Calculated properties

hexagonal CrIr5 (P-62m) by DFT (PBEsol) => incompressibility 374 GPa
trigonal SnCSi (P-3m1) by MACE-MPA-0 (machine-learned potential) => incompressibility 105 GPa